First-principles data

Q: What does r²SCAN give for SnPb3Se2Te2 [Fmm2]?
A: The ΔEf is -0.50 eV per atom.

Task: estimate the GGA-PBEsol result for AgSeO3 [P2_1/m].
Answer: ΔEf -0.44 eV per atom

Task: estimate the GGA-PBEsol result for La2PdGa [P4/mmm].
Answer: ΔEf -0.62 eV per atom

Q: What does r²SCAN give for CdHg2ZnTe2S2 [Amm2]?
A: The ΔEf is -0.41 eV per atom.

Task: estimate the rSCAN result for CsLiHgTe2 [I-4m2].
Answer: ΔEf -0.91 eV per atom

Q: What does rev-vdW-DF2 give for Mg2Pb3S5 [R-3m] (remark: doubtful: it includes the strain energy of another functional's geometry)?
A: The ΔEf is -0.98 eV per atom.

Task: estimate the HSE result for NbTi2 [Fd-3m] (remark: doubtful: it includes the strain energy of another functional's geometry).
Answer: ΔEf 0.20 eV per atom

Task: estimate the GAM result for SnGe4C [P3m1].
Answer: ΔEf 0.60 eV per atom